IrRhGe2 in No. 26, (1+1) SL by r2SCAN => volume 15.4 Å³ per atom
ditantalum silicide in No. 140 by r2SCAN => volume 16.0 Å³ per atom
NbRuIrCu in No. 47 by r2SCAN => volume 14.2 Å³ per atom
RbScSeS in No. 7, (2+2) SL by HSE06 => volume 26.0 Å³ per atom
Cu2CdGeSe2S2 in No. 42, (1+1) SL by HSE06 => volume 21.6 Å³ per atom
Co4PtNi in No. 191 by PBEsol => volume 11.4 Å³ per atom
Ta2NbMo3 in No. 166 by PET-OMAD-S (machine-learned potential) => volume 17.0 Å³ per atom
CsRbCu2SSe in No. 8, (2+2) SL by PBEsol => volume 32.3 Å³ per atom
Ga2B2P3Sb in No. 156 by r2SCAN => volume 17.8 Å³ per atom
TaVSi4 in No. 129, (2+2) SL by MACE-MPA-0 (machine-learned potential) => volume 13.6 Å³ per atom
HfTiCr4 in No. 51, (2+2) SL by PBEsol => volume 13.7 Å³ per atom
CuPtAl3 in No. 10, (1+1) SL by HSE06 => volume 15.5 Å³ per atom
Cs3Rb3TeSe5 in No. 157, (1+1) SL by LDA => volume 38.1 Å³ per atom
HfRh2AsP in No. 164, (2+2) SL by PBEsol => volume 16.1 Å³ per atom
LaAlTe2 in No. 6 by PBEsol => volume 28.2 Å³ per atom
HfLi2AgAuHg in Pm, 1 + 1 superlattice by r2SCAN => volume 18.0 Å³ per atom
AgAu2InBi2 in No. 115 by r2SCAN => volume 25.4 Å³ per atom
Zn4S2SeTe in No. 82 by HSE06 => volume 22.8 Å³ per atom
K2Ga2O2TeS in Pmm2, 1 + 1 superlattice by r2SCAN => volume 23.1 Å³ per atom
Zn2C in No. 225 by HSE06 => volume 11.6 Å³ per atom
InSH in Pm by PET-OMAD-S+D3(BJ) (machine-learned potential) (remark: doubtful: it relaxed to a cell whose proportions differ from the given one's by over 8%) => volume 20.0 Å³ per atom
Cs3RbSn4Bi4 in No. 8 by MACE-MPA-0 (machine-learned potential) => volume 43.3 Å³ per atom
Ti2Pd2SiGe in No. 31 by HSE06 => volume 15.0 Å³ per atom
Bi2VSbO8 in No. 13, (2+2) SL by SevenNet-l3i5 (machine-learned potential) => volume 13.7 Å³ per atom